When Pt$_{12}$Rh$_{2}$Ir (space group #87) (under an applied pressure of 5 GPa) is calculated with DFT (r2SCAN), the lattice parameter a is 6.169 Å, the length of lattice vector c is 11.67 Å, the density ρ is 20.49 g/cc, the mean nearest-neighbor separation is 2.742 Å, the shortest Pt–neighbor distance in the first coordination shell is 2.741 Å and the first-shell Pt bond distance (max.) is 2.801 Å.